## SrRuO3/t-BaTiO3 (P4mm)/SrRuO3 (001) junction with RuO2-terminated electrodes at zero bias (short circuit), 17 cation planes thick, ending in BaO, cubic perovskite SrRuO3 strained to fit the film, abrupt single-domain model, with Sr in place of all the outermost cations at its top interface, at the bottom electrode
RPBE on r2SCAN+rVV10 geometries results
remark: the same calculation in r2SCAN+rVV10 missed its lab check; sensitive to spin; a band edge may be pinned at the Fermi level; includes any change in the interface's bonding
change in the electron barrier on polarization switching (pointing away from the electrode minus toward it): 0.69 eV

## (001)-oriented polar orthorhombic Hf0.5Zr0.5O2 (space group Pca2_1) between short-circuited (110)-oriented tungsten electrodes, 8 cation planes thick, ordered alloy, bcc W strained to fit the film, abrupt single-domain model, polarization counted from cubic fluorite, with 1/2 N added for each outermost cation at its top interface, at the top electrode
LDA on r2SCAN+rVV10 geometries results
remark: the same calculation in r2SCAN+rVV10 missed its lab check; includes any change in the interface's bonding
change in the electron barrier on polarization switching (pointing away from the electrode minus toward it): -0.03 eV

## capacitor at V = 0 (film: wurtzite Al0.67Sc0.33N (0001), both electrodes: RhAl (001) with Al termination), abrupt-interface single-domain slab with 8 cation planes, minority cations forming ordered zigzag chains, film lattice imposed in plane on CsCl-type RhAl
RPBE on r2SCAN+rVV10 geometries results
remark: the same calculation in r2SCAN+rVV10 missed its lab check; the electrode is strained by up to 5.3%; includes any change in the interface's bonding
change in the electron barrier on polarization switching (pointing away from the electrode minus toward it): -1.03 eV

## polar o-phase (Pca21) ZrO2(001) with NiAl(110) top and bottom contacts shorted together, sharp-interface monodomain model, 8 cation planes, NiAl (CsCl prototype) strained to the film's in-plane cell, cubic fluorite reference for P
PBEsol on r2SCAN+rVV10 geometries results
remark: the same calculation in r2SCAN+rVV10 missed its lab check; the electrode is strained by up to 7.8%; an electrode reconstructed; includes any change in the interface's bonding
change in the electron barrier on polarization switching (pointing away from the electrode minus toward it): 0.36 eV

## short-circuited Pt(001)/BaTiO3(001)/Pt(001) capacitor with a tetragonal P4mm film, 17 cation planes thick, ending in TiO2, fcc Pt strained to fit the film, abrupt single-domain model
PBEsol with a finer k-mesh on r2SCAN+rVV10 geometries results
remark: the same calculation in r2SCAN+rVV10 missed its lab check; carriers spilled into the film in r2SCAN+rVV10, so barriers and fields reflect a pinned band edge, not the interface; includes any change in the interface's bonding
change in the electron barrier on polarization switching (pointing away from the electrode minus toward it): 0.45 eV

## (111)-oriented polar orthorhombic Hf0.5Zr0.5O2 (space group Pca2_1) between short-circuited (0001)-oriented ruthenium electrodes, 6 cation planes thick, ordered alloy, hcp Ru strained to fit the film, abrupt single-domain model, polarization counted from cubic fluorite, with Si in place of all the outermost cations at its top interface, at the bottom electrode
PBEsol with a finer k-mesh on r2SCAN+rVV10 geometries results
remark: the same calculation in r2SCAN+rVV10 missed its lab check; includes any change in the interface's bonding
change in the electron barrier on polarization switching (pointing away from the electrode minus toward it): -0.10 eV

## a shorted capacitor of polar (Pca21) ZrO2 (001) between Rh(111) electrodes, 8 cation planes thick, fcc Rh strained to fit the film, abrupt single-domain model, polarization counted from cubic fluorite
r2SCAN+rVV10 results
remark: this method missed its lab check; includes any change in the interface's bonding
change in the electron barrier on polarization switching (pointing away from the electrode minus toward it): -0.37 eV
change in the electron barrier on polarization switching (pointing away from the electrode minus toward it, scaled to a thick film): -0.32 eV
effective screening length: -0.026 Å

## capacitor at V = 0 (film: wurtzite AlN (0001), both electrodes: TiN (111) with Ti termination), 16 cation monolayers, single-domain state, abrupt contacts to rs-TiN strained onto the film
TASK on r2SCAN+rVV10 geometries results
remark: the same calculation in r2SCAN+rVV10 missed its lab check; sensitive to spin; includes any change in the interface's bonding
change in the electron barrier on polarization switching (pointing away from the electrode minus toward it): -0.54 eV

## (001)-oriented polar orthorhombic HfO2 (space group Pca2_1) between short-circuited (111)-oriented iridium electrodes, thickness 8 cation planes, fcc-Ir strained in plane to the ferroelectric, atomically sharp interfaces, monodomain, polarization with respect to the cubic fluorite phase
PBEsol with a finer k-mesh on r2SCAN+rVV10 geometries results
remark: the same calculation in r2SCAN+rVV10 missed its lab check; the electrode is strained by up to 6.4%; includes any change in the interface's bonding
change in the electron barrier on polarization switching (pointing away from the electrode minus toward it): -0.05 eV

## short-circuited Pt(001)/KNbO3(001)/Pt(001) capacitor with a tetragonal P4mm film, 17 cation planes thick, ending in NbO2, fcc Pt strained to fit the film, abrupt single-domain model
RPBE on r2SCAN+rVV10 geometries results
remark: the same calculation in r2SCAN+rVV10 missed its lab check; sensitive to the k-mesh; carriers spilled into the film in r2SCAN+rVV10, so barriers and fields reflect a pinned band edge, not the interface; includes any change in the interface's bonding
change in the electron barrier on polarization switching (pointing away from the electrode minus toward it): 0.47 eV

## a shorted capacitor of tetragonal (P4mm) PbTiO3 (001) between RuO2-ended SrRuO3(001) electrodes, 17 cation planes thick, ending in PbO, cubic perovskite SrRuO3 strained to fit the film, abrupt single-domain model, with Sr in place of all the outermost cations at its top interface, at the top electrode
TASK on r2SCAN+rVV10 geometries results
remark: the same calculation in r2SCAN+rVV10 missed its lab check; carriers spilled into the film in r2SCAN+rVV10, so barriers and fields reflect a pinned band edge, not the interface; sensitive to spin; a band edge is near the Fermi level in r2SCAN+rVV10, so carriers may spill into the film; includes any change in the interface's bonding
change in the electron barrier on polarization switching (pointing away from the electrode minus toward it): 2.20 eV

## a shorted capacitor of tetragonal (P4mm) BaTiO3 (001) between TiN(001) electrodes, 17 cation planes thick, ending in BaO, rock-salt TiN strained to fit the film, abrupt single-domain model
PBEsol on r2SCAN+rVV10 geometries results
remark: the same calculation in r2SCAN+rVV10 missed its lab check; the electrode is strained by up to 6.1%; carriers spilled into the film in r2SCAN+rVV10, so barriers and fields reflect a pinned band edge, not the interface; includes any change in the interface's bonding
change in the electron barrier on polarization switching (pointing away from the electrode minus toward it): -0.47 eV

## capacitor at V = 0 (film: wurtzite GaN (0001), both electrodes: TiN (111) with N termination), 8 cation monolayers, single-domain state, abrupt contacts to rs-TiN strained onto the film
RPBE on r2SCAN+rVV10 geometries results
remark: the same calculation in r2SCAN+rVV10 missed its lab check; the electrode is strained by up to 6.6%; an electrode reconstructed; sensitive to the k-mesh; includes any change in the interface's bonding
change in the electron barrier on polarization switching (pointing away from the electrode minus toward it): 0.10 eV

## a shorted capacitor of polar (Pca21) Hf0.5Zr0.5O2 (001) between Mo(110) electrodes, 8 cation planes thick, ordered alloy, bcc Mo strained to fit the film, abrupt single-domain model, polarization counted from cubic fluorite, with 1 O added for each outermost cation at its top interface, at the top electrode
TASK on r2SCAN+rVV10 geometries results
remark: the same calculation in r2SCAN+rVV10 missed its lab check; includes any change in the interface's bonding
change in the electron barrier on polarization switching (pointing away from the electrode minus toward it): 0.48 eV

## (001)-oriented polar orthorhombic HfO2 (space group Pca2_1) between short-circuited (110)-oriented tungsten electrodes, monodomain film of 8 cation layers, body-centered cubic tungsten strained to match it, abrupt interfaces, cubic fluorite as the nonpolar reference
RPBE on r2SCAN+rVV10 geometries results
remark: the same calculation in r2SCAN+rVV10 missed its lab check; includes any change in the interface's bonding
change in the electron barrier on polarization switching (pointing away from the electrode minus toward it): -0.26 eV

## a shorted capacitor of wurtzite Ga0.67Sc0.33N (0001) between N-ended TaN(111) electrodes, 8 cation planes thick, ordered alloy with zigzag chains of the rarer cation, rock-salt TaN strained to fit the film, abrupt single-domain model
LDA on r2SCAN+rVV10 geometries results
remark: the same calculation in r2SCAN+rVV10 missed its lab check; the electrode is strained by up to 6.5%; an electrode reconstructed; includes any change in the interface's bonding
change in the electron barrier on polarization switching (pointing away from the electrode minus toward it): 0.32 eV